LiGaSe2 (P-4m2) / HSE06 / ΔEf: -1.02 eV/atom